{"compound": "α-Al2O3", "space_group": "R-3c", "system": "Si-for-Al substitution adjacent to a Zn-for-Al substitution, charge -1, spin 1/2, about C1 symmetry, nucleus: Zn with 6 O at 1.92 to 2.20 Å, part of the defect, 3.48 Å from the atom with the most spin", "method": "DFT-HSE06", "remark": "this charge is never the stable one; the isotropic part lacks core polarization", "smallest-magnitude principal value of the ⁶⁷Zn hyperfine tensor [MHz]": 6.49, "principal component of A(⁶⁷Zn) with the second-largest absolute value [MHz]": 6.59, "largest-magnitude principal value of the ⁶⁷Zn hyperfine tensor [MHz]": 7.32}
{"compound": "B4 ZnO", "system": "Cu-for-Zn substitution adjacent to a Li-for-Zn substitution, charge 0, spin 1, about Cs symmetry, nucleus: Zn with 4 O at 1.96 to 1.97 Å, 3.21 Å from the atom with the most spin, mean of 2 alike", "method": "DFT-HSE06", "remark": "the isotropic part lacks core polarization", "smallest-magnitude principal value of the ⁶⁷Zn hyperfine tensor [MHz]": -3.65, "principal component of A(⁶⁷Zn) with the second-largest absolute value [MHz]": -4.44, "largest-magnitude principal value of the ⁶⁷Zn hyperfine tensor [MHz]": -5.35}